indium gallium oxide (amorphous, 1 In per 2 Ga), O atom (bonded to 2 In and 2 Ga; to 1 In and 2 Ga without the defect; 3.33 Å from the defect) at an O vacancy holding two H (charge +2; as one H on metal and a hydroxyl; the missing O was bonded to 2 In and 1 Ga; nearest metals Ga at 1.9 Å, In at 2.3 Å, In at 2.4 Å, In at 3.4 Å and Ga at 3.5 Å) by HSE06 on r2SCAN geometries (remark: such values missed their lab check; a learned potential made the glass; includes a lasting rearrangement of the glass) -> ¹⁷O NMR quadrupolar coupling parameter C_Q 4.39 MHz
amorphous In-Ga-Zn-O (In:Ga:Zn = 5:1:3), O atom (bonded to 4 In; 3.03 Å from the defect) at interstitial H (charge +1; as a hydroxyl; nearest metals Ga at 2.3 Å, In at 2.5 Å, Ga at 2.8 Å, In at 2.9 Å and Zn at 3.0 Å) by LAK on r2SCAN geometries (remark: such values missed their lab check; a learned potential made the glass; includes a lasting rearrangement of the glass; the sign means little, as η is near 1) -> ¹⁷O NMR quadrupolar coupling parameter C_Q 1.33 MHz